Simulation summary

When trigonal PrCrTeO6 (No. 163) is calculated with r2SCAN+U, the rms displacement of Pr along c at 298 K is 0.062 Å, the u_rms,⊥c(Pr, 298 K) is 0.081 Å, the rms displacement of Cr along c at 298 K is 0.071 Å, the u_rms,⊥c(Cr, 298 K) is 0.058 Å, the rms displacement of Te along c at 298 K is 0.063 Å and the u_rms,⊥c(Te, 298 K) is 0.055 Å.
When NbSe3 (P21/m) is calculated with r2SCAN+rVV10, the square root of the a-axis mean-square displacement of Nb at 298 K is 0.079 Å, the u_rms(Nb) along b at 298 K is 0.076 Å, the rms displacement of Nb along c at 298 K is 0.078 Å, the square root of the a-axis mean-square displacement of Se at 298 K is 0.090 Å, the u_rms(Se) along b at 298 K is 0.084 Å and the rms displacement of Se along c at 298 K is 0.089 Å.